Simulation summary

Q: What does HSE06 give for cadmium pyrotantalate (Cd2Ta2O7) (Fd-3m)?
A: The net magnetic moment μ is 0.00 μB/atom.

Q: What does r2SCAN+rVV10 give for francium potassium yttrium chloride (Fr2KYCl6) (Fm-3m)?
A: The formation energy from the elements is -2.53 eV per atom.

Q: What does r2SCAN give for niobium subnitride (Nb2N) (I41/amd)?
A: The net magnetic moment μ is 0.00 μB/atom.

Q: What does optB86b-vdW give for platinum telluride (Pt2Te3) (R-3c) (treated as non-magnetic)?
A: The formation energy from the elements is -0.25 eV per atom.

Task: estimate the r2SCAN result for Zr8Nb3Zn5 intermetallic (Pm-3m) (treated as non-magnetic).
Answer: V/N 19.1 Å³ per atom

Task: estimate the r2SCAN+U result for trirutile LiCoFeF6 (remark: the magnetic order is undecided).
Answer: maximum local moment m_max 4.09 μB, saturation magnetization 0.00 T and energy change from FM to the most stable non-FM ordering -32 meV per magnetic atom

Q: What does r2SCAN+rVV10 give for rubidium ruthenium oxide (RbRu4O8) (I4/m)?
A: The net magnetic moment μ is 0.00 μB/atom.

Task: estimate the r2SCAN+rVV10 result for sodium aluminum tin antimonide (Na3Al2Sn2Sb) (Cmcm).
Answer: V/N 25.8 Å³ per atom

Experiment gives Na2TiO3 (A) a formation enthalpy of -1576.1 kJ/mol (298 K).
Q: What does r2SCAN give for Na2TiO3 (C2/c)?
A: The formation energy from the elements is -2.66 eV per atom.

Task: estimate the an independent-particle absorption spectrum (r2SCAN+rVV10, shifted to HSE06's gap) result for CsLu6SbS11 (Pm) (gap: HSE06, wavelength: 589, thickness: 500).
Answer: calculated absorption onset relative to the band gap 0.09 eV, spread of the absorption onset energy E_onset between polarisations 0.47 eV, absorption coefficient at 589 nm 0.00 per μm, theoretical maximum solar cell efficiency for a film 500 nm thick 16.0 %, n at 589 nm 2.73 and double refraction for 589 nm light 0.078

Task: estimate the PET-OMat, Reuss's bound at 300 K (on a structure that the potential relaxed and DFT didn't) result for Mn5O8(OH)2 (Cm).
Answer: Reuss-averaged bulk modulus BR at 300 K (ML potential) 127 GPa

Task: estimate the r2SCAN+rVV10 result for potassium hafnium iodide (K2HfI6) (Fm-3m).
Answer: V/N 41.3 Å³ per atom